Cu4Ga2Zr3 in #189 was studied in PBE, where its electronic density of states near the Fermi level (within about 0.2 eV) equals 0.549 states/eV per atom.
Within SevenNet-0 (machine-learned potential), AlMg in #10 (uniaxially strained by -0.5% along [001]) is found to have a strain energy per atom of 0.038 meV/atom and a uniaxial normal stress (compression negative) of -0.123 GPa.
CSi5Sn2 in #35 (uniaxial strain ∥ [100]: -3%, transverse dimensions constant) was studied in PBEsol, where its uniaxial normal stress (compression negative) equals -3.939 GPa.
Within PBE+D3(BJ), CdSn2ZnO4 in Pmm2 is found to have a formation energy of -1.08 eV atom⁻¹.
GaInSb2 in #156 was studied in LDA, where its frequency of the lowest Γ-point optical mode (negative values denote imaginary frequencies) equals 28.75 cm-1.
AlO4Ta in #36 ((001) in-plane biaxial strain of +2.25%) was studied in HSE06@PBE, where its theoretical band-gap energy equals 4.55 eV.
AsO6PbSb in #149 ((0001) in-plane biaxial strain of +1.2%) was studied in PBEsol, where its strain energy per atom equals 3.463 meV/atom and its average in-plane stress (σxx + σyy)/2 (tensile > 0) equals 3.420 GPa.
GeSb2Se4 in #119 (at p = 1.5 GPa) was studied in PBEsol, where its volumetric strain equals -2.433 %.